Relaxed structures from a DFT study of interstitial H in amorphous In-Hf oxide (In:Hf = 5:1)

They can include metastable forms and reference structures, such as a clean host or a free molecule. Learned potentials proposed many of the starting structures, and made any amorphous part.

A periodic cell (HHf10In50O95, charge +1), relaxed in r2SCAN:
156
Lattice="12.6214 0 0 0 12.6214 0 0 0 12.6214" pbc="T T T"
O 2.351 6.573 0.029
O 4.946 11.538 0.037
O 1.898 0.381 0.054
O 7.927 0.715 0.056
O 6.653 3.595 0.139
O 3.941 9.014 0.266
In 9.762 12.368 0.335
O 0.624 3.389 0.355
O 9.647 10.273 0.447
In 2.533 2.37 0.54
In 2.997 10.981 0.634
In 0.578 5.739 0.685
In 6.028 0.491 0.828
O 5.335 6.166 0.907
O 12.228 7.849 0.861
O 8.313 5.719 1.027
O 1.06 10.347 1.149
In 0.29 12.251 1.155
O 4.553 1.811 1.342
O 3.33 4.283 1.258
In 10.154 6.892 1.394
O 11.221 0.709 1.502
In 11.423 3.017 1.538
In 3.651 7.338 1.518
In 5.354 3.942 1.745
O 11.411 5.26 1.719
O 6.803 10.147 1.835
O 9.347 2.832 1.891
In 6.911 7.229 1.951
O 8.749 8.111 2.297
Hf 8.853 10.089 2.364
In 0.267 8.961 2.49
O 8.961 12.168 2.526
O 3.437 11.53 2.643
O 2.104 2.216 2.663
O 1.079 5.333 2.734
In 8.45 4.412 2.758
O 2.178 8.036 2.849
O 11.03 10.237 2.933
O 5.259 8.197 2.963
O 5.86 12.479 3.002
O 6.975 2.46 3.179
O 6.496 5.234 3.217
Hf 5.225 10.367 3.23
In 4.027 1.101 3.269
Hf 2.599 4.16 3.265
O 0.405 12.523 3.373
O 9.789 5.838 3.528
H 2.865 6.567 3.523
O 3.647 5.968 3.598
In 10.888 12.396 3.599
O 11.813 3.129 3.681
O 4.493 3.253 3.736
In 7.726 0.627 3.844
O 11.594 7.696 3.755
Hf 11.987 5.702 3.879
In 1.984 11.359 4.347
In 0.875 1.835 4.409
O 8.976 9.976 4.408
O 0.598 9.679 4.564
In 5.309 6.857 4.744
O 3.553 9.948 4.709
O 9.68 1.088 4.781
Hf 6.299 3.562 4.761
O 6.255 10.224 4.807
O 2.756 0.699 4.883
O 1.756 3.696 5.019
O 8.354 4.038 5.013
In 2.068 8.177 4.952
Hf 11.002 9.354 4.951
In 10.273 3.045 5.189
O 0.911 6.432 5.188
O 7.255 7.482 5.236
In 8.965 6.213 5.41
O 10.907 11.364 5.501
O 11.108 5.056 5.62
O 5.537 5.079 5.806
O 7.478 12.539 5.806
Hf 7.715 9.368 5.89
O 3.801 7.636 6.049
O 12.532 1.102 6.093
O 9.703 8.235 6.102
O 5.838 2.528 6.406
In 1.561 5.038 6.613
O 1.805 11.296 6.556
In 4.28 10.089 6.668
In 9.317 12.422 6.766
In 12.419 11.694 6.916
O 4.569 12.145 6.905
In 2.788 0.487 7.092
O 11.902 9.446 7.119
In 6.251 0.666 7.322
O 10.384 2.91 7.29
O 6.096 9.274 7.273
O 9.088 6.015 7.467
O 8.686 10.376 7.516
O 1.944 2.266 7.594
Hf 5.316 4.244 7.685
O 3.373 5.087 7.662
In 10.959 5.132 7.742
In 12.382 2.187 7.885
O 1.514 7.072 7.895
O 0.216 4.325 7.996
O 10.937 0.102 8.073
Hf 3.707 7.073 8.074
O 5.569 6.36 8.222
In 10.152 8.616 8.213
O 7.196 4.172 8.345
O 3.151 9.181 8.293
O 8.168 0.985 8.397
In 1.013 9.227 8.35
In 8.862 3.012 8.812
In 7.532 6.285 8.793
O 4.745 2.718 8.893
O 11.291 6.899 8.993
O 0.411 11.229 9.017
In 6.882 9.943 9.054
O 6.263 12.011 9.076
O 8.241 8.269 9.349
O 2.993 0.422 9.452
In 2.66 2.652 9.498
O 10.542 4.102 9.648
In 0.852 6.342 9.754
O 0.389 1.74 9.945
In 11.067 11.646 9.863
O 3.257 6.915 10.076
O 10.593 9.631 10.136
O 1.733 4.459 10.301
Hf 7.672 0.301 10.402
O 0.918 8.493 10.423
O 5.118 9.729 10.352
In 4.517 11.904 10.39
O 7.852 2.424 10.573
O 8.289 5.587 10.599
In 1.307 12.387 10.595
In 10.299 5.985 10.688
In 5.676 2.932 10.832
O 5.341 5.02 10.755
In 3.153 8.834 10.813
O 9.648 0.095 10.869
In 12.302 3.451 11.003
O 7.58 10.762 11.004
O 2.692 10.856 11.125
O 5.794 0.849 11.188
O 3.561 2.912 11.416
O 12.248 5.617 11.375
In 8.834 9.072 11.396
In 3.4 5.166 11.512
O 12.175 11.445 11.744
In 12.031 9.164 11.81
In 6.831 5.798 12.024
O 10.187 7.62 11.979
O 10.639 2.949 12.17
O 7.141 8.021 12.365
In 5.969 9.732 12.365
In 8.618 2.818 12.528

A periodic cell (HHf10In50O95, charge +1), relaxed in HSE06:
156
Lattice="12.6214 0 0 0 12.6214 0 0 0 12.6214" pbc="T T T"
O 2.355 6.531 0.04
O 4.947 11.54 0.034
O 1.875 0.394 0.053
O 7.918 0.712 0.07
O 6.658 3.6 0.154
O 3.94 9.014 0.25
In 9.74 12.353 0.344
O 0.609 3.392 0.355
O 9.611 10.275 0.448
In 2.527 2.378 0.551
In 3.001 10.981 0.637
In 0.575 5.721 0.684
In 6.021 0.485 0.835
O 12.234 7.87 0.842
O 5.35 6.191 0.921
O 8.301 5.753 1.038
O 1.089 10.382 1.215
In 0.283 12.251 1.153
O 4.556 1.803 1.344
O 3.341 4.267 1.29
In 10.152 6.901 1.377
O 11.207 0.688 1.485
In 11.406 3.025 1.54
In 3.656 7.34 1.496
In 5.351 3.944 1.748
O 11.407 5.281 1.716
O 6.796 10.12 1.834
O 9.334 2.876 1.885
In 6.908 7.281 1.925
O 8.758 8.109 2.291
Hf 8.853 10.085 2.371
In 0.276 8.953 2.481
O 8.959 12.157 2.544
O 3.446 11.522 2.64
O 2.103 2.211 2.665
O 1.068 5.308 2.733
In 8.454 4.448 2.759
O 2.189 8.013 2.835
O 11.028 10.233 2.936
O 5.261 8.186 2.974
O 5.859 12.467 2.995
O 6.982 2.412 3.22
O 6.491 5.179 3.207
Hf 5.229 10.365 3.236
In 4.029 1.098 3.26
Hf 2.601 4.152 3.275
O 0.39 12.531 3.379
O 9.794 5.853 3.538
H 2.881 6.562 3.499
O 3.646 5.955 3.612
In 10.887 12.385 3.603
O 11.794 3.097 3.674
O 4.493 3.229 3.745
O 11.616 7.7 3.751
In 7.727 0.601 3.861
Hf 11.986 5.708 3.88
In 1.981 11.356 4.336
In 0.864 1.827 4.403
O 8.988 9.956 4.415
O 0.623 9.667 4.548
In 5.308 6.844 4.747
O 3.562 9.963 4.721
O 9.693 1.073 4.788
Hf 6.306 3.547 4.755
O 6.282 10.229 4.795
O 2.756 0.69 4.861
In 2.084 8.165 4.929
Hf 11.01 9.353 4.947
O 1.741 3.678 5.023
O 8.364 4.042 4.998
In 10.263 3.036 5.19
O 0.922 6.429 5.187
O 7.252 7.469 5.242
In 8.963 6.211 5.412
O 10.923 11.357 5.501
O 11.106 5.044 5.614
O 5.553 5.075 5.803
O 7.489 12.551 5.821
Hf 7.714 9.355 5.888
O 3.8 7.634 6.037
O 12.57 1.105 6.125
O 9.716 8.229 6.106
O 5.848 2.532 6.427
O 1.793 11.325 6.54
In 1.568 5.035 6.6
In 4.273 10.114 6.674
In 9.319 12.399 6.77
In 12.417 11.698 6.928
O 4.556 12.165 6.933
In 2.775 0.504 7.056
O 11.91 9.445 7.132
In 6.257 0.665 7.321
O 10.393 2.905 7.292
O 6.086 9.304 7.269
O 9.081 6.003 7.458
O 8.679 10.37 7.502
O 1.966 2.265 7.619
O 3.379 5.101 7.629
Hf 5.325 4.252 7.683
In 10.947 5.124 7.731
In 12.408 2.217 7.881
O 1.517 7.074 7.91
O 0.211 4.342 7.97
O 10.917 0.05 8.076
Hf 3.7 7.076 8.062
O 5.568 6.357 8.23
In 10.152 8.618 8.207
O 3.137 9.189 8.267
O 8.166 0.992 8.406
O 7.203 4.177 8.356
In 1.008 9.221 8.355
In 8.857 3.009 8.809
In 7.534 6.289 8.787
O 4.737 2.769 8.929
O 11.276 6.89 8.983
In 6.88 9.956 9.045
O 0.415 11.229 9.026
O 6.267 12.025 9.08
O 8.236 8.281 9.328
O 2.991 0.431 9.487
In 2.668 2.644 9.516
O 10.527 4.107 9.641
In 0.835 6.331 9.738
O 0.37 1.756 9.939
In 11.071 11.636 9.875
O 3.281 6.945 10.073
O 10.588 9.626 10.13
O 1.741 4.472 10.277
O 5.113 9.761 10.342
Hf 7.673 0.31 10.405
O 0.917 8.479 10.411
In 4.52 11.923 10.395
O 7.855 2.428 10.582
O 8.283 5.639 10.605
In 1.312 12.378 10.598
In 10.297 5.985 10.674
O 5.344 5.023 10.8
In 3.165 8.855 10.793
O 9.647 0.071 10.884
In 5.669 2.941 10.855
In 12.282 3.443 11.012
O 7.577 10.752 10.989
O 2.697 10.859 11.138
O 5.796 0.859 11.191
O 3.547 2.931 11.434
O 12.243 5.605 11.364
In 8.828 9.068 11.386
In 3.392 5.179 11.471
O 12.194 11.4 11.741
In 12.025 9.137 11.774
In 6.835 5.801 12.039
O 10.187 7.621 11.966
O 10.627 2.96 12.18
In 5.965 9.742 12.347
O 7.134 8.04 12.353
In 8.61 2.803 12.537

A periodic cell (HHf10In50O95, charge -1), relaxed in r2SCAN:
156
Lattice="12.6214 0 0 0 12.6214 0 0 0 12.6214" pbc="T T T"
O 1.888 0.455 0.015
O 2.337 6.53 0.025
O 4.889 11.523 0.006
O 7.937 0.698 0.097
O 6.658 3.612 0.151
O 3.934 8.933 0.187
In 9.802 12.371 0.332
O 0.597 3.41 0.366
In 2.525 2.438 0.534
O 9.666 10.289 0.483
In 2.959 10.852 0.59
In 0.538 5.753 0.683
In 6.004 0.442 0.833
O 12.206 7.862 0.841
O 5.319 6.146 0.901
O 8.292 5.725 1.035
O 0.933 10.34 0.958
In 0.341 12.319 1.163
O 4.557 1.84 1.301
O 3.314 4.318 1.317
In 10.139 6.933 1.414
O 11.227 0.72 1.533
In 11.414 3.028 1.549
In 3.608 7.277 1.585
In 5.339 3.94 1.744
O 11.358 5.26 1.707
O 6.825 10.244 1.697
O 9.342 2.842 1.923
In 6.883 7.235 1.929
O 8.698 8.146 2.268
Hf 8.808 10.121 2.382
In 0.225 9.025 2.458
O 3.353 11.56 2.531
O 8.948 12.184 2.584
O 2.099 2.282 2.655
O 1.029 5.415 2.736
O 2.219 8.366 2.684
In 8.413 4.42 2.766
O 5.293 8.255 2.93
O 11.08 10.277 2.917
O 5.811 12.528 2.993
In 3.939 1.123 3.21
O 6.968 2.486 3.192
O 6.467 5.26 3.239
Hf 5.26 10.413 3.214
Hf 2.634 4.356 3.306
O 0.435 12.494 3.361
O 9.72 5.863 3.525
In 10.901 12.378 3.613
O 11.783 3.163 3.701
O 4.473 3.274 3.721
O 3.574 6.148 3.654
O 11.531 7.695 3.661
In 7.686 0.641 3.88
Hf 11.901 5.681 3.867
In 2.022 11.259 4.331
In 0.9 1.833 4.375
O 9.118 9.906 4.401
O 0.677 9.558 4.567
O 6.585 10.274 4.557
In 5.279 6.868 4.738
In 2.145 7.749 4.66
O 3.826 10.215 4.677
O 9.678 1.069 4.808
Hf 6.243 3.593 4.758
O 2.75 0.654 4.87
O 1.764 3.669 4.98
O 8.305 4.042 5.03
Hf 11.071 9.314 4.958
In 10.225 3.039 5.201
O 0.695 6.379 5.211
O 7.232 7.47 5.264
In 8.939 6.196 5.441
O 10.948 11.343 5.493
O 10.983 5.056 5.622
O 7.421 0.035 5.868
O 5.455 5.08 5.86
Hf 7.772 9.356 5.854
O 3.826 7.902 6.027
O 12.572 1.078 6.073
O 9.735 8.207 6.119
H 3.064 5.881 6.232
O 5.79 2.545 6.381
In 1.587 4.947 6.62
O 1.837 11.233 6.56
In 4.195 10.045 6.717
In 9.287 12.446 6.773
In 12.438 11.679 6.904
In 2.774 0.466 7.07
O 11.901 9.44 7.128
O 4.547 12.112 7.054
O 6.149 9.433 7.169
O 10.356 2.893 7.298
In 6.179 0.747 7.43
O 9.06 6.016 7.502
O 8.731 10.402 7.496
O 1.937 2.243 7.583
Hf 5.351 4.189 7.733
In 10.956 5.15 7.745
In 12.353 2.145 7.877
O 0.183 4.262 7.92
Hf 3.564 6.884 7.944
O 1.418 7.015 7.94
O 10.937 0.103 8.039
O 3.427 4.736 8.227
O 5.51 6.407 8.15
In 10.15 8.639 8.228
O 3.134 9.069 8.349
In 1.002 9.201 8.335
O 8.172 1 8.441
O 7.218 4.186 8.371
In 8.874 3.018 8.847
In 7.47 6.327 8.781
O 4.969 2.492 8.872
O 11.266 6.91 9.003
In 6.888 9.986 9.013
O 0.423 11.238 8.999
O 6.274 12.039 9.127
O 8.222 8.304 9.329
In 2.779 2.805 9.383
O 2.987 0.512 9.486
O 10.54 4.125 9.653
In 0.824 6.379 9.84
In 11.076 11.684 9.842
O 0.232 1.689 9.924
O 3.196 6.883 10.021
O 10.606 9.661 10.161
O 1.615 4.423 10.344
O 5.133 9.767 10.304
Hf 7.677 0.306 10.436
O 0.907 8.525 10.435
In 4.494 11.953 10.395
O 7.868 2.434 10.611
O 8.259 5.616 10.57
In 1.299 12.462 10.579
O 5.371 5.022 10.71
In 10.262 6.013 10.691
In 3.194 8.844 10.687
O 9.647 0.105 10.872
In 5.702 2.927 10.862
In 12.289 3.444 10.997
O 7.595 10.768 10.999
O 2.669 10.867 11.078
O 5.806 0.852 11.248
O 3.576 2.995 11.378
In 3.397 5.213 11.421
O 12.188 5.632 11.402
In 8.84 9.099 11.412
O 12.14 11.558 11.718
In 12.105 9.286 11.86
In 6.829 5.804 12.021
O 10.129 7.618 11.999
O 10.629 2.924 12.181
O 7.119 8.013 12.333
In 5.946 9.725 12.333
In 8.613 2.798 12.57

A periodic cell (HHf10In50O95, charge -1), relaxed in HSE06:
156
Lattice="12.6214 0 0 0 12.6214 0 0 0 12.6214" pbc="T T T"
O 1.839 0.461 0.023
O 2.328 6.485 0.039
O 7.902 0.693 0.129
O 3.913 8.927 0.137
O 6.675 3.627 0.162
O 0.577 3.408 0.372
In 9.721 12.306 0.411
In 2.511 2.437 0.541
In 2.948 10.851 0.541
O 9.442 10.281 0.606
In 0.515 5.748 0.685
In 5.961 0.407 0.81
O 12.204 7.885 0.837
O 5.311 6.155 0.901
O 8.277 5.782 1.049
O 0.958 10.341 0.96
In 0.311 12.292 1.172
O 4.56 1.831 1.295
O 3.321 4.3 1.34
In 10.125 6.997 1.439
O 11.194 0.68 1.527
In 11.392 3.035 1.552
In 3.6 7.272 1.563
O 6.65 10.266 1.579
In 5.335 3.947 1.732
O 11.335 5.293 1.71
O 9.322 2.883 1.928
In 6.852 7.247 1.908
O 8.647 8.174 2.304
In 0.265 9.026 2.458
Hf 8.504 10.136 2.515
O 3.361 11.476 2.501
O 8.941 12.153 2.634
O 2.114 2.276 2.655
O 1.018 5.381 2.73
O 2.232 8.325 2.693
In 8.434 4.477 2.755
O 5.268 8.243 2.938
O 11.231 10.29 2.985
O 5.783 12.515 2.986
In 3.969 1.156 3.21
O 6.471 5.208 3.212
Hf 5.211 10.408 3.166
O 6.975 2.413 3.265
Hf 2.636 4.347 3.309
O 0.449 12.511 3.367
O 9.721 5.916 3.53
In 10.907 12.322 3.627
O 11.764 3.129 3.697
O 4.488 3.267 3.719
O 3.581 6.131 3.667
O 11.589 7.695 3.68
In 7.677 0.6 3.921
Hf 11.898 5.68 3.868
O 6.87 10.228 4.199
In 2.057 11.253 4.334
In 0.89 1.816 4.355
O 9.239 9.931 4.43
O 0.783 9.528 4.598
Hf 6.265 3.589 4.748
In 2.136 7.692 4.663
O 3.955 10.329 4.735
O 2.775 0.647 4.831
O 9.691 1.042 4.843
In 5.266 6.874 4.761
O 1.776 3.627 4.98
O 8.322 4.065 4.999
Hf 11.143 9.324 4.968
In 10.208 3.031 5.203
O 0.709 6.32 5.216
O 7.225 7.493 5.262
In 8.94 6.219 5.44
O 11.015 11.354 5.533
O 10.967 5.044 5.611
Hf 7.823 9.379 5.799
O 5.471 5.08 5.857
O 7.434 12.549 5.88
O 3.813 7.921 6.017
O 0.052 1.076 6.135
O 9.73 8.218 6.121
H 3.057 5.878 6.219
O 5.845 2.545 6.4
In 1.612 4.892 6.619
O 1.864 11.277 6.552
In 4.159 10.098 6.771
In 9.321 12.428 6.78
In 2.754 0.533 7.006
In 12.47 11.687 6.952
O 11.913 9.421 7.144
O 6.168 9.571 7.059
O 4.511 12.171 7.128
O 10.366 2.885 7.296
In 6.209 0.726 7.409
O 9.051 6.001 7.483
O 8.754 10.394 7.482
O 1.969 2.289 7.615
Hf 5.372 4.203 7.736
In 10.945 5.151 7.734
In 12.369 2.171 7.893
O 0.173 4.28 7.907
Hf 3.559 6.88 7.936
O 1.423 7.007 7.951
O 10.937 0.075 8.07
O 5.521 6.421 8.147
O 3.443 4.757 8.215
In 10.138 8.648 8.231
O 3.104 9.075 8.332
O 8.185 1.005 8.437
O 7.231 4.195 8.394
In 0.977 9.167 8.353
In 8.879 3.019 8.849
In 7.483 6.338 8.774
O 4.966 2.542 8.903
O 11.243 6.91 8.995
In 6.906 9.999 8.958
O 0.417 11.216 9.017
O 6.291 12.048 9.116
O 8.205 8.317 9.295
In 2.817 2.802 9.411
O 2.966 0.552 9.54
O 10.531 4.138 9.647
In 0.823 6.343 9.821
O 0.186 1.685 9.93
In 11.062 11.675 9.876
O 3.205 6.892 10.014
O 10.591 9.652 10.186
O 5.116 9.783 10.222
O 1.619 4.41 10.337
Hf 7.68 0.307 10.439
O 0.906 8.489 10.425
In 4.488 11.98 10.351
O 7.886 2.429 10.62
O 8.262 5.665 10.572
In 3.191 8.855 10.646
In 1.287 12.459 10.583
O 5.372 5.028 10.745
In 10.265 6.029 10.693
O 9.632 0.056 10.94
In 5.712 2.942 10.88
In 12.272 3.438 11.008
O 7.576 10.748 10.958
O 2.655 10.861 11.04
O 5.816 0.868 11.227
O 3.58 3.017 11.409
In 3.393 5.22 11.404
O 12.191 5.627 11.388
In 8.827 9.118 11.461
O 12.148 11.493 11.719
In 12.143 9.264 11.836
In 6.837 5.818 12.022
O 10.11 7.621 12.017
O 10.611 2.967 12.199
In 5.902 9.722 12.236
O 7.087 8.022 12.317
O 4.845 11.54 12.533
In 8.607 2.765 12.583

A periodic cell (HHf10In50O95, charge -1), relaxed in r2SCAN:
156
Lattice="12.6214 0 0 0 12.6214 0 0 0 12.6214" pbc="T T T"
O 7.859 0.702 0.024
O 1.901 0.368 0.058
O 6.657 3.684 0.142
O 2.228 6.556 0.098
O 3.945 8.889 0.164
In 9.645 12.263 0.311
O 0.524 3.357 0.414
In 2.91 10.804 0.507
In 2.519 2.388 0.624
O 9.566 10.208 0.551
In 5.89 0.474 0.678
In 0.461 5.646 0.771
O 0.853 10.175 0.836
O 5.382 6.25 0.99
O 12.169 7.739 0.989
O 8.348 5.885 1.051
In 0.277 12.179 1.096
O 11.162 0.586 1.347
O 3.279 4.408 1.316
O 4.653 1.954 1.377
In 10.192 6.98 1.355
In 11.312 2.847 1.562
In 3.571 7.253 1.619
O 6.791 9.887 1.57
In 5.324 4.128 1.722
In 6.923 7.545 1.803
O 11.211 5.146 1.924
O 9.169 2.831 1.963
O 8.836 8.102 2.474
In 0.214 9.039 2.524
O 3.343 11.15 2.463
O 8.938 12.158 2.537
Hf 8.757 10.096 2.553
O 2.203 2.321 2.664
O 2.182 8.32 2.72
O 5.762 12.296 2.654
In 8.641 4.623 2.764
O 0.95 5.343 2.805
O 11.092 10.283 2.945
O 5.258 8.201 2.989
Hf 5.194 10.316 3.071
O 6.627 5.015 3.2
O 0.556 12.339 3.244
Hf 2.647 4.366 3.339
In 4.317 1.314 3.374
O 11.581 2.025 3.558
In 10.926 12.477 3.567
O 4.55 3.479 3.705
O 3.583 6.154 3.7
O 9.801 5.888 3.906
O 11.66 7.785 3.918
In 7.543 0.068 4.024
Hf 11.946 5.742 4.059
O 6.947 10.407 4.085
In 0.966 1.68 4.244
O 6.317 1.668 4.154
In 2.158 11.213 4.274
O 9.259 10.132 4.545
O 0.799 9.581 4.637
O 2.896 0.617 4.726
In 2.114 7.752 4.705
Hf 6.369 3.568 4.796
O 8.379 3.733 4.825
In 5.261 6.92 4.792
O 4.1 10.303 4.764
O 9.448 0.832 4.977
O 1.941 3.45 4.968
In 10.209 2.78 5.113
Hf 11.124 9.423 5.07
O 11.73 4.172 5.246
O 0.966 6.169 5.3
O 7.133 7.784 5.269
In 8.814 6.577 5.526
O 11.197 11.467 5.468
O 5.709 5.165 5.861
Hf 7.726 9.719 5.885
H 11.108 6.431 6.113
O 3.742 7.822 6.052
O 7.403 12.031 6.052
O 0.381 1.048 6.233
O 9.563 8.442 6.239
O 2.008 11.299 6.524
O 5.821 2.661 6.589
In 1.545 4.596 6.617
In 4.06 10.298 6.833
In 2.679 0.741 6.886
In 12.594 11.687 6.946
In 9.36 12.457 6.877
O 11.886 9.474 7.144
O 6.063 9.651 7.128
O 4.452 12.372 7.116
In 6.247 0.711 7.288
O 10.336 2.938 7.253
O 8.901 5.827 7.424
O 3.339 5.146 7.52
In 10.953 5.228 7.491
O 1.976 2.529 7.646
Hf 5.27 4.312 7.722
O 8.803 10.496 7.695
In 12.301 2.22 7.902
O 1.422 7.121 7.947
Hf 3.57 7.093 8.012
O 11.057 0.208 8.067
O 0.117 4.389 8.081
O 5.481 6.49 8.241
O 8.165 1.077 8.346
In 10.127 8.709 8.287
In 0.931 9.156 8.418
O 3.082 9.199 8.387
O 7.069 4.225 8.562
In 8.827 3.135 8.8
In 7.448 6.346 8.826
O 4.619 2.888 8.996
O 11.195 6.929 8.97
In 6.887 10.015 9.005
O 0.42 11.198 8.998
O 6.265 12.081 9.084
O 8.188 8.311 9.324
O 2.904 0.505 9.51
In 2.6 2.655 9.619
O 10.521 4.136 9.614
In 0.752 6.284 9.733
In 11.057 11.685 9.829
O 0.34 1.775 9.944
O 3.172 6.861 10.045
O 10.596 9.683 10.181
O 5.096 9.75 10.221
In 4.457 11.947 10.308
Hf 7.642 0.367 10.376
O 1.649 4.452 10.364
O 0.857 8.439 10.475
O 7.835 2.455 10.571
O 8.266 5.634 10.605
In 10.264 6.012 10.639
In 1.267 12.401 10.606
In 3.141 8.793 10.732
O 9.595 0.079 10.834
In 5.655 3.036 10.839
O 5.276 5.116 10.854
In 12.207 3.453 11.027
O 2.633 10.809 11.024
O 7.557 10.786 10.988
O 5.733 0.933 11.138
O 12.163 5.601 11.432
In 8.839 9.126 11.411
O 3.528 2.976 11.523
In 3.308 5.217 11.544
O 12.151 11.538 11.657
O 10.222 7.676 11.942
In 12.086 9.172 11.896
In 6.835 5.833 12.052
O 10.551 2.957 12.211
O 7.139 8.004 12.22
In 5.921 9.723 12.209
O 4.837 11.517 12.484
In 8.545 2.785 12.562

A periodic cell (HHf10In50O95, charge -1), relaxed in HSE06:
156
Lattice="12.6214 0 0 0 12.6214 0 0 0 12.6214" pbc="T T T"
O 7.856 0.706 0.035
O 1.884 0.375 0.069
O 6.662 3.686 0.144
O 2.229 6.511 0.102
O 3.947 8.873 0.147
In 9.632 12.265 0.315
O 0.506 3.362 0.405
In 2.91 10.769 0.51
In 2.509 2.396 0.627
O 9.54 10.225 0.551
In 5.886 0.466 0.687
In 0.451 5.642 0.773
O 0.848 10.176 0.847
O 5.402 6.264 1.019
O 12.156 7.75 0.968
O 8.34 5.901 1.065
In 0.28 12.172 1.097
O 11.162 0.565 1.324
O 3.298 4.398 1.341
In 10.183 6.989 1.335
O 4.654 1.944 1.381
In 11.304 2.832 1.546
In 3.576 7.23 1.607
O 6.781 9.882 1.578
In 5.325 4.121 1.72
In 6.922 7.584 1.791
O 9.183 2.862 1.938
O 11.202 5.174 1.917
O 8.837 8.108 2.46
In 0.213 9.017 2.517
O 3.343 11.075 2.46
Hf 8.78 10.099 2.567
O 8.945 12.163 2.561
O 2.179 2.332 2.652
O 2.161 8.255 2.695
O 5.752 12.294 2.653
In 8.648 4.629 2.768
O 0.944 5.318 2.797
O 11.088 10.267 2.939
O 5.274 8.2 3.015
Hf 5.206 10.313 3.088
O 6.634 4.93 3.183
O 0.563 12.332 3.232
Hf 2.649 4.355 3.342
In 4.332 1.316 3.372
O 11.565 1.991 3.533
In 10.936 12.462 3.57
O 4.545 3.453 3.717
O 3.6 6.139 3.696
O 9.784 5.886 3.927
O 11.67 7.778 3.925
In 7.551 0.06 4.043
Hf 11.941 5.728 4.052
O 6.972 10.425 4.09
O 6.306 1.632 4.192
In 0.947 1.679 4.219
In 2.158 11.2 4.262
O 0.831 9.556 4.609
O 9.274 10.123 4.56
O 2.892 0.61 4.68
In 2.116 7.716 4.678
Hf 6.372 3.546 4.798
O 8.379 3.677 4.8
In 5.263 6.921 4.805
O 4.111 10.328 4.782
O 9.468 0.803 5.008
O 1.938 3.423 4.969
In 10.204 2.756 5.117
Hf 11.146 9.423 5.072
O 11.714 4.135 5.182
O 0.973 6.143 5.292
O 7.137 7.793 5.296
O 11.258 11.45 5.439
In 8.83 6.61 5.538
O 5.733 5.162 5.848
Hf 7.734 9.73 5.895
O 3.73 7.802 6.032
H 11.119 6.389 6.117
O 7.396 12.046 6.068
O 0.377 1.062 6.227
O 9.588 8.451 6.254
O 2.001 11.33 6.498
O 5.821 2.658 6.611
In 1.554 4.576 6.606
In 2.67 0.766 6.809
In 4.062 10.341 6.838
In 12.597 11.7 6.949
In 9.338 12.471 6.909
O 6.06 9.683 7.138
O 4.426 12.407 7.141
O 11.901 9.481 7.156
In 6.237 0.712 7.295
O 10.33 2.932 7.258
O 8.902 5.86 7.425
O 3.342 5.152 7.488
In 10.941 5.225 7.517
O 1.998 2.505 7.653
Hf 5.28 4.325 7.719
O 8.802 10.506 7.687
In 12.302 2.219 7.894
O 0.105 4.354 8.028
O 1.419 7.132 7.971
Hf 3.557 7.095 7.993
O 11.051 0.184 8.065
O 5.474 6.484 8.245
In 10.132 8.718 8.292
O 8.157 1.083 8.356
In 0.936 9.169 8.424
O 3.081 9.212 8.357
O 7.086 4.242 8.548
In 8.819 3.137 8.799
In 7.446 6.362 8.822
O 4.616 2.949 9.033
O 11.192 6.932 8.974
In 6.881 10.031 9.009
O 0.433 11.213 8.995
O 6.258 12.099 9.099
O 8.182 8.331 9.31
O 2.919 0.527 9.607
In 2.6 2.655 9.62
O 10.501 4.156 9.606
In 0.747 6.311 9.751
In 11.067 11.686 9.836
O 0.321 1.793 9.933
O 3.184 6.888 10.037
O 10.594 9.691 10.177
O 5.095 9.778 10.224
O 1.645 4.472 10.325
In 4.463 11.964 10.342
Hf 7.64 0.379 10.387
O 0.856 8.447 10.472
O 7.833 2.462 10.572
O 8.256 5.685 10.609
In 10.258 6.025 10.634
In 1.275 12.395 10.621
In 3.167 8.811 10.71
O 9.589 0.056 10.839
In 5.638 3.047 10.87
O 5.276 5.124 10.904
In 12.194 3.456 11.021
O 2.633 10.8 11.04
O 7.548 10.781 10.985
O 5.737 0.948 11.16
O 12.154 5.597 11.425
In 8.837 9.136 11.407
O 3.5 3.001 11.533
In 3.296 5.224 11.507
O 12.17 11.518 11.644
O 10.212 7.686 11.932
In 12.099 9.178 11.889
In 6.841 5.842 12.071
O 10.545 2.948 12.199
O 7.135 8.021 12.217
In 5.919 9.729 12.211
O 4.834 11.515 12.492
In 8.543 2.785 12.558
